crystal, symmetry, case, method, work function [eV], experiment
RuIr8, I4/mmm, "(110) surface plane, 17.2 Å film", HSE, 5.7, -
Mn2Zn5, -, "(001)-oriented film, about 10 Å thick ({11-23} on the underlying hexagonal axes), with Cr for the outermost Mn", LDA, 3.5, -
Zr8CN2, C2/m, "(010) surface, 11.5 Å film", MS-B86bl, 2.9, -
hafnium disilicide, P6222, "(0001) surface plane, 11.3 Å film", r2SCAN+D3(BJ)-ATM, 3.5, HfSi2 (Cmcm): work function = 4.51 eV (298 K)